Calculated properties

Q: What does DFT-LDA give for Sr-substituted rutile TiO2 (12-f.u. supercell, 1 Sr_Ti, 1 oxygen vacancy) (most stable configuration found, cell and ions fully relaxed, P1 symmetry, ideal rutile axes (a ≤ b)) (remark: not checked against measurements; the rutile cell is probably only metastable; the rutile cell is partly reconstructed; the rutile cell can't hold a distortion that may lower it; the cell is polar, so this may be a frozen ferroelectric's response; undoped rutile TiO2 comes out much too soft; includes local shifts around the defects)?
A: The ionic polarization calculated from formal charges is 55.0 μC/cm2.

Task: estimate the DFT-LDA result for perovskite BaTiO3 with 1 Ti replaced by Sc and 1 O by F in a supercell of 8 formula units (lowest-energy configuration found, zero stress, space group Cm, pseudocubic axes with a ≤ b ≤ c) (remark: not checked against measurements; the cell is polar, so this may be a frozen ferroelectric's response; includes local shifts around the defects).
Answer: ionic polarization calculated from formal charges 17.4 μC/cm2

Task: estimate the DFT-LDA result for La-substituted rutile TiO2 (16-f.u. supercell, 2 La_Ti, 1 oxygen vacancy) (most stable configuration found, cell and ions fully relaxed, P1 symmetry, ideal rutile axes (a ≤ b)) (remark: not checked against measurements; the rutile cell is partly reconstructed; the rutile cell can't hold a distortion that may lower it; the cell is polar, so this may be a frozen ferroelectric's response; undoped rutile TiO2 comes out much too soft; includes local shifts around the defects).
Answer: ionic polarization calculated from formal charges 7.3 μC/cm2

Q: What does r2SCAN+rVV10 give for rutile TiO2 with 2 Ga for Ti and 1 O vacancy in 8 formula units (lowest arrangement found, (101) film clamped to the lattice of MoO2, space group P1, the ideal rutile cell's axes) (remark: not checked against measurements; for one orientation of the dopants; the film keeps a shear from its dopants' order; undoped rutile TiO2 comes out much too soft; includes local shifts around the defects)?
A: The ionic polarization calculated from formal charges is 13.7 μC/cm2.